Cd0.0625Mg0.9375Se/InP on InP(110) was studied in HSE06 + spin-orbit coupling, where its valence band discontinuity ΔE_v (positive if higher in Cd0.0625Mg0.9375Se) equals -1.27 eV, its calculated band gap of Cd0.0625Mg0.9375Se equals 3.33 eV and its calculated band gap of InP equals 1.38 eV.